[PBEsol (partly with r2SCAN force constants) + T-matrix and Boltzmann transport] magnesia, niobium incorporated on the magnesium sublattice, charge +3, no free-carrier scattering, 1e20 defects/cm³ (remark: the same calculation in r2SCAN missed its lab check on dopants that give free carriers; the defect's scattering is probably a little low): mean phonon-defect scattering rate τ⁻¹ at 2 THz from the force-constant perturbation V_K alone = 0.67 ns⁻¹, mean phonon-defect scattering rate τ⁻¹ at 3 THz from the force-constant perturbation V_K alone = 2.9 ns⁻¹, mean phonon-defect scattering rate τ⁻¹ at 4 THz from the force-constant perturbation V_K alone = 7.3 ns⁻¹, mean phonon-defect scattering rate τ⁻¹ at 6 THz from the force-constant perturbation V_K alone = 81 ns⁻¹, mean phonon-defect scattering rate τ⁻¹ at 8 THz from the force-constant perturbation V_K alone = 160 ns⁻¹, mean phonon-defect scattering rate τ⁻¹ at 12 THz from the force-constant perturbation V_K alone = 240 ns⁻¹
[r2SCAN+rVV10] a-SiO2 with a surface OH coverage of 4.1 per nm², reaction O-H* + SiH3(nBu) → O-SiH2(nBu)* + H2 (SiH3(nBu) = butylsilane), 1.45 nm² cell (remark: one patch of a glass that a learned potential made; the slab has a lower form): product-state length of the newly formed Si–O bond = 1.67 Å
[r2SCAN-D4//ωB97X-D3(BJ)] electron-impact fragmentation of SiCl(OH)3 gas into the cation Si(OH)3⁺ and the atomic anion Cl⁻ (remark: not checked against measurements): thermochemical threshold at 0 K = 8.24 eV
[DD-r2SCAN] diamond cubic Si [Fd-3m], Mn on Si's site, net spin 2 μB at charge +1 and 3 μB at charge 0 (remark: may be a broken-symmetry spin state; such values missed their lab check): classical (Franck-Condon) emission energy for radiative electron capture at charge +1 = 0.78 eV, vertical optical transition energy for electron ionization at q = 0 = 0.98 eV, vertical PL energy, valence band hole captured by the defect at q = 0 = 0.17 eV, E_opt (vertical), hole photoionization to the valence band from charge +1 = 0.37 eV
[RPBE] O solute at the bcc W Σ7 (321)[-111] STGB, 1.06 solute atoms per nm² (remark: the same calculation in r2SCAN missed its lab check): energy change on moving the solute from its most stable bulk W site to the most stable segregation site (negative if bound) = -2.84 eV
[transition-state theory on ωB97M-V//r2SCAN+rVV10] amorphous Si3N4 with 4.3 F and 4.3 NH per nm², tricarbonyl(trimethylenemethane)ruthenium adsorbed, 1.16 nm² cell, gas at 10 Pa (remark: not checked against measurements; one patch of a glass that a learned potential made; the slab has a lower form): log10 of the equilibrium fractional coverage by the intact molecule at 250 °C, ignoring reactions = -7.0
[r2SCAN+rVV10] a-HfO2 with a surface OH coverage of 6.7 per nm², reaction Hthd → thd* + H* (by O-H scission; Hthd = 2,2,6,6-tetramethyl-3,5-heptanedione (enol)), 2.39 nm² cell (remark: an unconfirmed saddle; one patch of a glass that a learned potential made; other bonds change too): Bader charge of the reacting Hf atom at the transition state = 2.76 e, Bader charge of the reacting H atom at the transition state = 0.66 e
[rev-vdW-DF2] clean (0001) surface of ruthenium, band of the Ru-C stretch of CH2 bonded to C and three Ru (mixed with the skeletal bend at Ru bonded to C and 9 Ru; one mode per cell) at the reacting site before the step Et* + H* → C2H6 (earlier: C2H6 dissociates at a bond to H), 1.0 nm² cell (remark: such values missed their lab check in r2SCAN+rVV10): harmonic frequency ω = 366 cm^-1
[ωB97M-V/C-PCM//B3LYP-D4] the aqueous cleavage of the Si-Si bond of SiH2(SiH3)-SiH3 (a cluster model of silicon) by water (helped by F⁻), 3 further explicit waters, etchant at 1 mol/L, direct path with no adduct (remark: this method missed its lab check; the change with temperature is unreliable; rough, as its top isn't a saddle): log10 of the reaction rate per bond in 1/s from the Eyring equation at 80 °C with 1 M etchant = -3.4
[DFT-r2SCAN] amorphous In-Ga-Zn-O (In:Ga:Zn = 10:1:1), In atom (bonded to 5 O at 2.12 to 2.19 Å), defect-free, quenched sample 3 (remark: such values missed their lab check, which had only other elements; a learned potential made the glass): ¹¹⁵In quadrupolar coupling constant C_Q = 166 MHz, quadrupolar asymmetry parameter η_Q = 0.75
[r2SCAN ΔSCF on HSE06 geometries] amorphous SiO2 on β-Ga2O3(010), Si atom (bonded to 4 O at 1.60 to 1.64 Å; 6.0 Å into the amorphous SiO2 from the interface) in a stack (remark: atoms' shifts narrowly missed their lab check; one small model of the interface; the frozen core made Si's shifts 12% too large in test molecules): Si 2p binding energy shift relative to the average inside the amorphous SiO2 = -0.25 eV
[RPBE//rev-vdW-DF2] RuF4 adsorbed on Al-terminated RuAl(100) precovered with 4.7 I per nm², 1.07 nm² cell (remark: the same calculation in rev-vdW-DF2 missed its lab check on clean surfaces): adsorption energy (negative values indicate binding) = -5.07 eV, adsorption energy difference from the bare surface (positive if weaker) = 2.07 eV
[LAK + Boltzmann transport with a constant mean free path] Cu6TlS4 [I4/mmm, tetragonal], r2SCAN structure (remark: the same calculation in r2SCAN missed its lab check; so anisotropic that a polycrystal's value can lie far from the mean): initial slope dρ_H/dB of the ordinary Hall resistivity for B ∥ a at 295 K (negative if electron-like) = 7.21 ×10⁻¹⁰ m³/C, R_H (ordinary, B → 0, B ∥ c, T = 295 K, negative if electron-like) = 9.91 ×10⁻¹⁰ m³/C, direction-averaged ordinary low-field Hall coefficient R_H at 295 K (negative for electrons) = 8.11 ×10⁻¹⁰ m³/C
[LAK + Landauer transport] hydrogen at the asymmetric Σ75 (3 -4 0)/(2 -11 10) grain boundary with 52.2° misorientation in body-centered cubic molybdenum, lowest arrangement found, 1.34 solute atoms per nm² (remark: the same calculation in r2SCAN missed its lab check on pure metals' clean boundaries): ΔRA relative to the clean boundary = 0.012 fΩ m², specific resistance = 1.01 fΩ m², 1 − T̄ for electrons incident from the (3 -4 0) grain (T̄ = mean transmission probability) = 53.8 %, 1 − T̄ for electrons incident from the (2 -11 10) grain (T̄ = mean transmission probability) = 53.1 %, G/A (Landauer) = 0.5289 ×10¹⁵ S/m²
[HSE06 ΔSCF on r2SCAN+rVV10 geometries] amorphous Al2O3 bearing 7.2 fluorine atoms per square nanometer, surface F atom (bonded to Al; 0.3 Å above the adsorbate-free surface's top heavy atom) beside intact adsorbed aniline, coverage 0.90 per nm² (remark: its lab check passed, but had no case like this; one small patch, and a learned potential made the glass; the surface is metastable, as it has a lower form; a bond of the surface opens): F 1s XPS peak position on a binding-energy scale zeroed at the adsorbate-free surface's vacuum level and calibrated with one measured line = 691.33 eV
[DLPNO-CCSD(T)/CBS//B3LYP-D4 plus ωB97M-V/SMD solvation] Si–N bond cleavage by F⁻ in the silicon nitride cluster model Si(NH2)F2-NHSiH3 in aqueous solution, 3 further explicit waters, etchant at 1 mol/L, an alternative to the lowest path found, associative path (remark: this method missed its lab check; ωB97M-V's Si-N barriers are far below those from measured etch rates): overall free-energy barrier ΔG‡ (25 °C, largest climb from the reactants or any earlier minimum) = 64.9 kJ mol⁻¹